DFT results

| Compound | Space group | Case | Method | Electron effective mass [m_e] |
|---|---|---|---|---|
| AlAsSiS | P3m1 | -0.5% biaxial strain in the (0001) plane | rMGGAC | 0.60 |
| LiVRhTl | F-43m, no. 216 | - | sX-LDA | 3.25 |